First-principles data

triclinic Zn2MnWS6 (P1); r2SCAN+rVV10; cell volume per atom 18.9 Å^3/atom
tetragonal Ti2Fe2Ir2GaGe (P-4m2); r2SCAN meta-GGA; magnetic moment per atom 0.00 Bohr magnetons per atom
Y2CoVN4 (P21/c); r2SCAN meta-GGA; D_calc 6.13 g/cm3; energy above the lowest-energy combination of other phases 70 meV per atom; E_coh per atom 5.86 eV atom⁻¹; total density of states (TDOS) at EF 0.04 per eV per atom
triclinic Ga2O (P-1); r2SCAN meta-GGA; cell volume per atom 15.8 Å^3/atom
monoclinic La4Co5Ru (C2/m); GGA-PBEsol; D_calc 8.49 g/cm3; energy above the lowest-energy combination of other phases 11 meV per atom; total density of states (TDOS) at EF 0.80 per eV per atom
monoclinic AuRuO3 (C2/m); r2SCAN meta-GGA; E_form -0.68 eV atom⁻¹
rhombohedral Cu2Ni3S4 (R3m); r2SCAN+rVV10; magnetic moment per atom 0.00 Bohr magnetons per atom
orthorhombic Pb2SnO4 (Pbam); HSE06 hybrid DFT; computed Eg 3.17 eV
monoclinic ReN2 (P2_1/c); GGA-PBEsol; D_calc 13.40 g/cm3; energy above the lowest-energy combination of other phases 23 meV per atom; total density of states (TDOS) at EF 0.04 per eV per atom
tetragonal Co4Ni7Zn (P4/mmm); r2SCAN meta-GGA; D_calc 9.16 g/cm3; E_coh per atom 4.45 eV atom⁻¹; total density of states (TDOS) at EF 0.77 per eV per atom
cubic CaFe8As25 (Pm-3); r2SCAN meta-GGA; magnetic moment per atom 0.00 Bohr magnetons per atom
orthorhombic Gd2SnO5 (P2_12_12_1); r2SCAN+rVV10; cell volume per atom 13.5 Å^3/atom
monoclinic CuMn(CO3)2 (P2_1/c); r2SCAN+U; rigidity modulus 46 GPa; Young's modulus 121 GPa
tetragonal TiMoCo2Ge2 (P-4m2); r2SCAN+rVV10; magnetic moment per atom 0.00 Bohr magnetons per atom
orthorhombic Mn2Ir (Cmcm); r2SCAN meta-GGA; max. atomic moment 3.68 μ_B; spontaneous magnetization 0.00 T; magnitude of the spin polarization at the Fermi level 0.00 %; energy of the lowest non-ferromagnetic order relative to the ferromagnetic state -331 meV per magnetic atom
BiMnRhSe4 (P21/m); r2SCAN+rVV10; cell volume per atom 24.2 Å^3/atom
Mn2RuAl2Ge (P4/mmm); r2SCAN meta-GGA; bulk elastic modulus 116 GPa
monoclinic ScSbF6 (Cc); r2SCAN+rVV10; cell volume per atom 15.0 Å^3/atom
tetragonal NbAs (I4_1md), (103) facet; r2SCAN meta-GGA; surface energy γ 1.96 J m-2
tetragonal Sr2LaO3 (I4/mmm); r2SCAN meta-GGA; cell volume per atom 17.1 Å^3/atom
monoclinic CaMnTiN3 (C2/c); r2SCAN meta-GGA; cell volume per atom 11.6 Å^3/atom
monoclinic Cu4Nb3WO12 (Cm); r2SCAN meta-GGA (remark: the magnetic order is undecided); magnetic moment per atom 0.05 Bohr magnetons per atom
monoclinic Y2NiSiO6 (P2_1/c); HSE06 hybrid DFT (remark: the magnetic order is undecided); magnetic moment per atom 0.00 Bohr magnetons per atom
cubic Nb3Zn (Pm-3n), (221) facet; r2SCAN meta-GGA; work function 3.87 eV